Computed values

Crystal & Space group & Case & Method & r2SCAN direction-averaged lattice thermal conductivity κ$_{L}$ at 300 K [W/(m K)] & κ$_{lat}$ along the lowest-conductivity axis (T = 300 K, BTE, r²SCAN) [W/(m K)] & Lattice thermal conductivity anisotropy ratio κ$_{max}$/κ$_{min}$ at 300 K (BTE, r2SCAN) & Average relative linewidth ⟨Γ/ω⟩ at 300 K from the r2SCAN phonon Boltzmann equation [%] & off-diagonal fraction κ$_{OD}$/κ$_{L}$ at 300 K (BTE, r2SCAN) [%] \\
\hline
ordered Mg$_{0.5}$Hg$_{0.5}$Te & I-42d, No. 122 & temperature: 300 & Boltzmann equation in r2SCAN & 0.80 & 0.79 & 1.03 & 4.38 & 9.73 \\
zinc platinum fluoride ZnPtF$_{6}$ & R-3, No. 148 & temperature: 300 & Boltzmann equation in r2SCAN & 6.87 & 6.01 & 1.43 & 2.70 & 4.00 \\